| formula | symmetry | case | functional | remark | formation energy per atom [eV atom⁻¹] | measured |
|---|---|---|---|---|---|---|
| HfHgO3 | R32, No. 155 | - | MACE-MPA-0 (machine-learned potential) | - | -2.30 | - |
| Mo3ReS4Te4 | Pm, No. 6 | - | GGA-PBEsol | doubtful: it includes the strain energy of another functional's geometry | -0.51 | - |
| Co2NiSi6 | P-3m1 | - | GGA-PBE | - | -0.45 | - |
| LiAg2In2 | R-3m, No. 166 | - | r²SCAN | - | -0.15 | - |
| As2Se3 | C2/m, No. 12 | 2D slab, 1L | revPBE+D3(BJ) | doubtful: it includes the strain energy of another functional's geometry | 0.03 | - |
| ordered Ga0.6Al0.4P0.2Sb0.2As0.6 | Cm, No. 8 | - | PBE+D3 | doubtful: it includes the strain energy of another functional's geometry | -0.35 | - |
| HfZrGeTiO8 | P2, No. 3 | - | r²SCAN | doubtful: it includes the strain energy of another functional's geometry | -3.15 | - |
| theta-Al2O3 | C2/m, No. 12 | - | MACE-MPA-0 (machine-learned potential) | - | -3.16 | Al2O3 (phase not stated): formation enthalpy = -1676 kJ/mol (298.15 K) |
| TaRuO4 | Cmmm, No. 65 | - | GGA-PBE | doubtful: it includes the strain energy of another functional's geometry | -1.91 | - |
| ordered As2S2Te0.5Se0.5 | Imm2, No. 44 | - | PET-OMat-S+D3(BJ) (machine-learned potential) | doubtful: it relaxed to a cell whose proportions differ from the given one's by over 8% | 0.00 | - |
| ordered In0.4Al0.6As | Imm2, No. 44 | - | vdW-DF2 | - | -0.51 | - |
| NaLaTe2 | R-3m | - | DFT-LDA | doubtful: it includes the strain energy of another functional's geometry | -1.34 | - |
| geikielite (MgTiO3) | R-3 | - | r²SCAN | doubtful: it includes the strain energy of another functional's geometry | -3.22 | formation enthalpy = -1576.2 kJ/mol, or -3.2672 eV/atom |
| K2FCl | Pma2 | - | GGA-PBE | - | -2.27 | - |
| eta2-AlCu | C2/m, No. 12 | - | GGA-PBEsol | - | -0.24 | formation enthalpy = -9.5 kcal/mol (298 K) |
| Ca4Hf3ZrS12 | Pm | - | GGA-PBE | doubtful: it includes the strain energy of another functional's geometry | -1.84 | - |
| Ta2W2CN3 | Imm2 | - | GGA-PBEsol | - | -0.79 | - |
| In4AlGaPAs5 | Cm | - | SCAN | doubtful: it includes the strain energy of another functional's geometry | -0.37 | - |
| LiSr3IrO6 | R-3c, No. 167 | - | DFT-LDA | doubtful: it includes the strain energy of another functional's geometry | -2.60 | - |
| ordered TlBr0.25Cl0.75 | Pm-3m, No. 221 | - | PW91 | - | -1.23 | - |
| Ge3As4 | P31c, No. 159 | - | r²SCAN | - | 0.12 | - |
| KBiF6 | P4_2/mcm, No. 132 | - | SCAN | doubtful: it includes the strain energy of another functional's geometry | -2.30 | - |
| Ta3Nb2VN6 | P31m, No. 157 | - | AM05 | doubtful: it includes the strain energy of another functional's geometry | -1.22 | - |
| LiRuGa2 | Fm-3m, No. 225 | - | DFT-LDA | doubtful: it includes the strain energy of another functional's geometry | -0.34 | - |